Simulation summary

Within optB86b-vdW, S2 Se1 Zn3 (P6_3mc) (pressurized to 2 GPa) is found to have an onset of the high-absorption region (α ≥ 10/μm) of 3.348 eV, a reflectance at 589 nm of 22.36 %, a n(589 nm) of 2.788, an imaginary part of the refractive index at 589 nm of 0.128, a n(193 nm) of 2.454 and an imaginary part of the refractive index at 193 nm of 1.995.
Within r2SCAN meta-GGA, Ir1 Ni3 V4 (R-3m) (remark: doubtful) is found to have an average volume per atom of 12.6 Å³/atom.
Co1 In8 (P-62m) (ε_biax = +0.75% in the (0001) plane) was studied in GGA-PBEsol, where its average volume per atom equals 23.0 Å³/atom.
Ag1 Bi6 Co1 (R-3) (keeping the CoAgSn6 lattice) was studied in HSE06 hybrid DFT, where its calculated energy band gap equals 0.00 eV.
Within HSE12s, WRu4 (I4/m) (on the lattice of WAl4) is found to have a density of states within about 0.2 eV of the Fermi energy of 0.809 states/eV per atom.
Within SCAN0, Ag2 Cd1 S2 Se1 Sn1 Te1 (Cm) (ε = +2.4% along [010], all other strain components zero) is found to have a calculated minimum vertical band gap of 1.558 eV.
Within rVV10, C12H4N4S3 (Pna2_1) (pressurized to 4.5 GPa) is found to have a calculated energy band gap of 0.96 eV.
Within HSE06+BSE, HgTe (P3221) is found to have a 50th-percentile optical transition energy of 3.058 eV.
Within SCAN, ordered Sn1.5Si0.5C (P1) (pressurized to 5 GPa) is found to have a density of states within about 0.2 eV of the Fermi energy of 0.112 states/eV per atom.
As4 Ca1 Mg5 (P-3m1) (ε_biax = +2% in the (0001) plane) was studied in r2SCAN meta-GGA, where its calculated minimum vertical band gap equals 1.613 eV.
Within PET-MAD-S 1.6 (machine-learned potential), Hg5 Se3 Te3 Zn1 (P3m1) is found to have a K0 of 43 GPa.
wolframite-type InVO4 (P2/c) (+0.8% biaxial strain in the (001) plane) was studied in r2SCAN meta-GGA, where its maximum first-shell bond length around oxygen equals 2.338 Å and its out-of-plane strain ε⊥ for the (001) orientation equals -0.681 %.
Within r2SCAN meta-GGA, YScTi2V2Ir4 (C222) (-3% biaxial strain in the (001) plane) is found to have an average volume per atom of 17.7 Å³/atom.
CuAgAl2S3Te (Cm) was studied in rMS-RPBEl (remark: doubtful), where its directionally averaged hole effective mass (harmonic mean) equals 0.640 m_e.
Within GGA-PBEsol, Cu4Hg2SnGeS8 (Amm2) is found to have an E_form of -0.33 eV atom⁻¹.
Experiment gives unstrained C1 Si1 (2H, P63mc) a band gap of 3.3 eV (indirect). C1 Si1 (P-4m2) (under biaxial strain of +1% in the (001) plane, other dimensions fixed) was studied in GFN1-xTB (tight binding), where its calculated energy band gap equals 0.00 eV.
In1 Te4 Zr2 (P2/m) was studied in GGA-PBEsol, where its lowest optical phonon frequency at Γ (imaginary shown as negative) equals 43.42 1/cm.
Hf1 O10 Sn1 W2 (Cm) was studied in r2SCAN meta-GGA, where its Sn-site bond length averaged over the 5 nearest neighbours equals 2.030 Å.
Within r2SCAN meta-GGA, CoIr2Ni3GeSi5 (Pmm2) is found to have an a-axis length of 2.909 Å, a lattice constant b of 3.468 Å, a unit-cell parameter c of 14.67 Å, a ρ_calc of 9.343 g/cc and an average distance from each atom to its closest neighbor of 2.334 Å.
Cr5 Fe1 (Cmmm) was studied in GGA-PBEsol, where its density of states within about 0.2 eV of the Fermi energy equals 1.023 states/eV per atom, its near-EF spin polarization equals 41.05 % and its maximum site-projected spin moment equals 1.343 μB.
C6 N6 Ni1 Zn1 (Fm-3m) was studied in SG4, where its modulus of rigidity (Hill average) equals 13.16 GPa, its VRH Young's modulus equals 36.64 GPa, its C11 equals 100.8 GPa, its C12 equals 34.24 GPa and its C44 equals 6.26 GPa.
TiZnPt10P2 (I4/mmm) was studied in PET-MAD-S 1.6 (machine-learned potential), where its E_form equals -0.61 eV atom⁻¹.
Al5 Cu4 Fe1 (P4/mmm) was studied in GGA-PBEsol (remark: doubtful), where its n(589 nm) equals 2.902 and its n(193 nm) equals 1.179.
Bi1 Sb1 Sc2 Ti2 (Cmcm) was studied in SG4, where its density of states within about 0.4 eV of the Fermi energy equals 1.102 states/eV per atom and its configurational energy (I4mm ordering taken as zero) equals 3.123 meV per atom.